DFT results

2H-tungsten diselenide, chlorine at the selenium position, 2H polytype, at the measured lattice, charge +1, C3v symmetry / HSE06 / mean distance from Cl to 3 W neighbours (for the defect's Cl): 2.451 Å